Calculated properties

Q: What does LAK + Landauer transport give for O solute at an asymmetric (10 6̄ 4̄ 1)/(8 6̄ 2̄ 9̄) boundary (θ = 70°) in HCP Ru (lowest-energy structure located, 3.97 solutes per nm²) (remark: the same calculation in r2SCAN missed its lab check on pure metals' clean boundaries; the solute changed the boundary's structure; a lower structure may exist)?
A: The RA_doped − RA_clean is 0.132 fΩ m², the specific resistance (resistance × area) is 0.897 fΩ m², the mean electron reflection probability for incidence from the (10 6̄ 4̄ 1) grain is 56.0 %, the mean electron reflection probability for incidence from the (8 6̄ 2̄ 9̄) grain is 61.3 % and the areal Landauer conductance is 0.6537 ×10¹⁵ S/m².

Q: What does PBEsol + Landauer transport give for Ru at the Σ9 (114)[1-10] symmetric tilt grain boundary in bcc Mo (substituting for Mo, 1.19 solute atoms per nm²) (remark: the same calculation in r2SCAN missed its lab check on pure metals' clean boundaries; may not be converged)?
A: The RA_doped − RA_clean is 0.029 fΩ m², the specific resistance (resistance × area) is 0.869 fΩ m², the 1 − T̄ (T̄ = mean electron transmission probability) is 52.5 % and the areal Landauer conductance is 0.6038 ×10¹⁵ S/m².